TiNbMo$_6$ (P4/mmm, No. 123), neutral Ti on the Nb site, 32-atom cell; DFT-PBEsol; density of states within about 0.4 eV of the Fermi energy 0.670 states/eV per atom
RhCoCu2Al6 (P3m1); HSE03; density of states within about 0.2 eV of the Fermi energy 0.253 states/eV per atom
SrRh6As4 (P-6m2), Ge substituting for As (9-fold site), 1 in 12; DFT (r2SCAN); substitutional energy -0.31 eV
HfPdGe (P6$_3$mc, No. 186); r2SCAN+SOC; density of states within about 0.4 eV of the Fermi energy 0.238 states/eV per atom
TaNb$_{14}$Mo (P4/mmm, No. 123); AM05; density of states within about 0.4 eV of the Fermi energy 1.361 states/eV per atom
Ti2Fe2Rh2GaAl (P-4m2), Ta substituting for Ti (site 2 of 2), 1 in 8; WC; calculated HOMO-LUMO gap 0.000 eV
MgPd2Zn (Immm); OFR2; density of states within about 0.4 eV of the Fermi energy 0.234 states/eV per atom
ZrTiN (C2/m, No. 12), (010) face, 4.7 Å film; r2SCAN+rVV10; electron work function 3.33 eV